HSE06 gives neutral Au on the Sb site in Ti$_{4}$AuC$_{2}$Sb (space group #187) (supercell of 32 atoms) a density of states within about 0.4 eV of the Fermi level of 0.452 states/eV per atom.
rVV10 gives an As-for-S substitution (site 2 of 3) in Hf$_{3}$Ta$_{2}$S$_{3}$Se$_{7}$ (space group #156) (1 in every 9 substituted) a density of states within about 0.4 eV of the Fermi level of 0.378 states/eV per atom.
BEEF-vdW predicts that Al substituting for Co in W2RhCo (space group I4/mmm) (1 in 8) has a density of states within about 0.4 eV of the Fermi level of 0.665 states/eV per atom.
r2SCAN+SOC gives ScSe (space group P-6m2) a density of states within about 0.4 eV of the Fermi level of 1.009 states/eV per atom.